We ran DFT (PBEsol) on Co$_{2}$AgNi (P4/mmm) (remark: doubtful) and found that its mean Fermi velocity is 2.401 10⁵ m/s. When hcp Co (P63/mmc) (-1.6% uniaxial strain along [1-100]) is calculated with DFT (PBEsol) (remark: doubtful), the mean Fermi velocity is 3.449 10⁵ m/s.